| crystal | space group | functional | calculated smallest direct gap [eV] |
|---|---|---|---|
| BiGaS3 | P21/m | PBE0 | 3.183 |
| RbBaSrO6Cl | R3m | GW (G0W0 from PBE) | 3.206 |